Computed values

crystal; symmetry; functional; result
orthorhombic cesium bismuth oxide Cs5BiO; #71; DFT-HSE06; "electron complexity factor (HSE06) 0.9; m_e* (HSE06, lightest direction) 0.19 m₀; HSE06 electron effective mass along the heaviest direction 0.21 m₀; minimum same-k energy spacing from the lowest conduction band to the next near the conduction band minimum in HSE06 1.3 eV; assured n-type complexity factor calculated with the HSE06 hybrid functional 0.9; assured m*_DOS,e (HSE06) 0.19 m₀"
Zn2GaO2N; Cmc21; DFT-HSE06; "electron complexity factor (HSE06) 1; m_e* (HSE06, lightest direction) 0.23 m₀; HSE06 electron effective mass along the heaviest direction 0.24 m₀; assured n-type complexity factor calculated with the HSE06 hybrid functional 1; assured m*_DOS,e (HSE06) 0.23 m₀; smallest vertical energy difference, up to 5 eV, between the electron band and the next band near the conduction band edge in HSE06 3.18 eV"
tetragonal silver beryllium tin selenide Ag2BeSnSe4; #121; DFT-HSE06; "electron complexity factor (HSE06) 1; m_e* (HSE06, lightest direction) 0.12 m₀; HSE06 electron effective mass along the heaviest direction 0.25 m₀; minimum same-k energy spacing from the lowest conduction band to the next near the conduction band minimum in HSE06 1.73 eV; assured n-type complexity factor calculated with the HSE06 hybrid functional 1; assured m*_DOS,e (HSE06) 0.14 m₀"
orthorhombic ZnSiN2; -; DFT-HSE06; "electron complexity factor (HSE06) 1; m_e* (HSE06, lightest direction) 0.34 m₀; HSE06 electron effective mass along the heaviest direction 0.39 m₀; minimum same-k energy spacing from the lowest conduction band to the next near the conduction band minimum in HSE06 1.86 eV; assured n-type complexity factor calculated with the HSE06 hybrid functional 1; assured m*_DOS,e (HSE06) 0.35 m₀"
SrGe2; Pnma; DFT-HSE06; "electron complexity factor (HSE06) 5.2; m_e* (HSE06, lightest direction) 0.20 m₀; HSE06 electron effective mass along the heaviest direction 1.70 m₀; minimum same-k energy spacing from the lowest conduction band to the next near the conduction band minimum in HSE06 0.00 eV; assured n-type complexity factor calculated with the HSE06 hybrid functional 5.1; assured m*_DOS,e (HSE06) 1.17 m₀"
monoclinic barium bismuth oxide BaBi2O4; #12; DFT-HSE06; "electron complexity factor (HSE06) 3.1; m_e* (HSE06, lightest direction) 0.26 m₀; HSE06 electron effective mass along the heaviest direction 2.78 m₀; minimum same-k energy spacing from the lowest conduction band to the next near the conduction band minimum in HSE06 0.43 eV; assured n-type complexity factor calculated with the HSE06 hybrid functional 3.1; assured m*_DOS,e (HSE06) 1.04 m₀"
open-framework Si (Si24); -; DFT-HSE06; "electron complexity factor (HSE06) 8.2; m_e* (HSE06, lightest direction) 0.13 m₀; HSE06 electron effective mass along the heaviest direction 3.20 m₀; minimum same-k energy spacing from the lowest conduction band to the next near the conduction band minimum in HSE06 0.00 eV; assured n-type complexity factor calculated with the HSE06 hybrid functional 8.2; assured m*_DOS,e (HSE06) 1.29 m₀"
stannite-type ZnCu2SiTe4; -; DFT-HSE06; "electron complexity factor (HSE06) 1.9; m_e* (HSE06, lightest direction) 0.24 m₀; HSE06 electron effective mass along the heaviest direction 0.28 m₀; minimum same-k energy spacing from the lowest conduction band to the next near the conduction band minimum in HSE06 0.76 eV; assured n-type complexity factor calculated with the HSE06 hybrid functional 1.9; assured m*_DOS,e (HSE06) 0.38 m₀"